Computed values

compound  symmetry  system  method  remark  electron effective mass [m_e]  measured
monoclinic NaLi3Ta2Nb2O12  #8  -  DFT (PBE)  doubtful  3.25  -
kieserite-type MgH2SeO5  #15  -  DFT (PBE)  -  0.57  -
rhombohedral Sb2STe2  #160  -  DFT (LDA)  doubtful  0.13  -
monoclinic Hf3ZrSSe7  #8  -  PBE+D3(BJ)  doubtful: the gap is so narrow that the bands may be inverted  0.42  -
In2TeSe  Cm  sheet, 1 layer  r²SCAN+D3(BJ)  -  0.19  -
defect chalcopyrite ZnIn2Te4  -  -  DFT (LDA)  -  0.08  -
orthorhombic Sb2Se3  Pnma  sheet, 2 layers  optB88-vdW  -  0.19  -
tetragonal Ba2Sr2HfZr3O12  #99  -  DFT (LDA)  -  0.47  -
Cd2Al3CrS8  R-3m  -  WC  -  0.59  -
hexagonal BiTeCl  #186  2D slab, 1-layer  DFT (LDA)  -  0.14  -
monoclinic In5GaAs3P3  #6  -  WC  -  0.03  -
monoclinic CoAsP  #4  -  DFT (PBEsol)  doubtful  1.19  -
monoclinic H4MnO2BrCl  #8  -  RPBE  doubtful  2.19  -
Li8SeS3  Pm-3m  -  WC  -  0.36  -
trigonal AlGa5N6  #157  -  DFT (PBE)  -  0.19  -
rhombohedral GaAl4P2Sb3  #160  -  DFT (PBEsol)  doubtful: the gap is so narrow that the bands may be inverted  0.39  -
GeSi2N4  P21/m  -  GFN1-xTB (tight binding)  -  0.98  -
tetragonal PbGeTi2O6  #107  -  DFT (r2SCAN)  doubtful  1.21  -
rhombohedral Bi2Se3  #166  2D slab, 1-layer  PBEsol+D3(BJ)  -  0.11  -
alpha-quartz SiO2  #154  -  DFT (LDA)  -  0.49  SiO2 (amorphous): electron mass = 0.5 m_e (film, tunnelling effective mass, thermally grown thin oxide, Fowler-Nordheim tunnelling)
monoclinic ScYSi2O7  #5  -  DFT (PBE)  -  2.06  -
hexagonal AlI3O9  #173  -  DFT (r2SCAN)  -  0.83  -
orthorhombic PbGePBr  #31  -  DFT (LDA)  -  0.33  -
triclinic CdIn2Se3S  #1  -  DFT (PBEsol)  -  0.12  -